{"compound": "Ga3AlP2Sb2", "space_group": "P3m1, no. 156", "system": "at the lattice parameters of Ga3AlAs2Sb2", "method": "r2SCAN meta-GGA", "mean density of states in a window of roughly ±0.2 eV centred on EF [states/eV per atom]": 0.027}
{"compound": "FrNS3", "space_group": "R3m, no. 160", "method": "AM05", "mean density of states in a window of roughly ±0.2 eV centred on EF [states/eV per atom]": 0.214}
{"compound": "ScAlNAs", "space_group": "R3m, no. 160", "method": "rev-vdW-DF2", "mean density of states in a window of roughly ±0.2 eV centred on EF [states/eV per atom]": 0.218}
{"compound": "RuAgZnSn", "space_group": "F-43m, no. 216", "method": "DFT (PBEsol)", "mean density of states in a window of roughly ±0.2 eV centred on EF [states/eV per atom]": 0.568, "average Fermi velocity [10⁵ m/s]": 5.838, "Poisson's ratio (Hill)": 0.432}
{"compound": "ScPd2Ga", "space_group": "P6_3/mmc, no. 194", "method": "mBEEF", "mean density of states in a window of roughly ±0.2 eV centred on EF [states/eV per atom]": 0.624}
{"compound": "W2SiGe3", "space_group": "C2", "system": "on the lattice of Ti2SiGe3", "method": "SCAN", "mean density of states in a window of roughly ±0.2 eV centred on EF [states/eV per atom]": 0.367}
{"compound": "SrPtGe3", "space_group": "I4mm", "system": "at 5 GPa", "method": "DFT-LDA", "mean density of states in a window of roughly ±0.2 eV centred on EF [states/eV per atom]": 0.304}
{"compound": "Mn5SbAs4", "space_group": "Immm, no. 71", "method": "SCAN", "mean density of states in a window of roughly ±0.2 eV centred on EF [states/eV per atom]": 0.290, "DOS spin polarization near EF [%]": 59.95, "largest single-site spin moment (m_max) [Bohr magnetons]": 4.123}